Mg6Ni (space group Cmcm) / r²SCAN / average volume per atom 20 Å³/atom
PdTeSe (space group P3m1) / r²SCAN+rVV10 / ΔEf -0.3 eV per atom
BaCaIn4Se8 (space group Fddd) / HSE06 / ΔEf -1.1 eV per atom
Tl2Hg5Te8 (space group I-4m2) / r²SCAN+rVV10 / calculated density 7.61 g/cm^3 / formation energy with respect to competing phases 32 meV atom⁻¹ / E_coh per atom 2.03 eV per atom
LiSrYS3 (space group Pnma), interstitial H / r²SCAN, against HSE06's band edges / position of the defect's donor level below E_CBM 0.53 eV / acceptor ionisation energy (EA − EV) 2.38 eV / trap depth of the deepest defect level, relative to the nearest band edge 0.53 eV / ΔE_form(H_i, q = +1) at the VBM -0.41 eV
MgGeTeO6 (space group P-31c), neutral O vacancy / HSE06 / net moment change per monovacancy (ΔM_vac) 0.00 μB
CaLa2Se4 (space group I-42d), (213) face / r²SCAN+rVV10 / surface energy per unit area 0.8 J m-2
Tl4OTe (space group P2_1/m) / r²SCAN+rVV10 / ΔEf -0.5 eV per atom
Hg8Cd7WTe8S8 (space group P1) / r²SCAN+rVV10 / calculated density 6.72 g/cm^3 / formation energy with respect to competing phases 194 meV atom⁻¹ / E_coh per atom 2.42 eV per atom
Sr16V12O39 (space group P1) / r²SCAN / incompressibility 150 GPa
Ca4GdO(BO3)3 (space group Cm), ion: H, by: interstitial, directions: 1 / a learned potential (on structures that it relaxed and DFT didn't) (remark: here with no correction for the supercell's size) / hydrogen interstitial migration energy along the most favorable pathway (machine-learning potential) 0.804 eV
Y2Co2In (space group Immm) / r²SCAN / average vacancy-set energy 1.83 eV
BaCdGeTe4 (space group Ama2), (320) face / r²SCAN (remark: may be polar) / surface energy per unit area 0.3 J m-2
In4Te3 (space group Pnnm), F interstitial defect / the study of a defect (r²SCAN+rVV10, against HSE06's band edges) / ΔHf of the defect at EF = E_VBM + Eg/2 in its most favorable growth limit 0.66 eV / interstitial formation energy at mid-gap (elemental reference) -3.11 eV
Mg4In2N (space group I4_1/amd), (116) face / r²SCAN / WF 4.0 eV
BaYFeO4 (space group Pnma) / r²SCAN+U / shear modulus 72 GPa / tensile modulus 183 GPa
BaSb2O6 (space group P-31m) / HSE06 with spin-orbit coupling where it matters, over all directions / me* 0.44 mₑ
CaTm2Se4 (space group P2/m), (111) face / r²SCAN / adsorption energy of intact H2O (r²SCAN) -1.04 eV
clinopyroxene CaMnGe2O6, (110) face / r²SCAN+U / surface energy per unit area 0.8 J m-2
zinc-blende ZnSe (space group F-43m), S interstitial defect / the study of a defect (r²SCAN, against HSE06's band edges) / ΔHf of the defect at EF = E_VBM + Eg/2 in its most favorable growth limit 2.40 eV / interstitial formation energy at mid-gap (elemental reference) 2.14 eV
ordered LaSe1.75S0.25 (space group P1) / r²SCAN+D4 / incompressibility 68 GPa
SrLaAl3O7 (space group Cmm2) / r²SCAN+rVV10 / total magnetic moment per atom 0.0 μB/atom
Ca7Mg24ZnO32 (space group Fmmm) / r²SCAN0 / ΔEf -2.9 eV per atom
Zr6Rh7Ga16 (space group Fm-3m), (211) face / PBEsol / surface energy per unit area 1.7 J m-2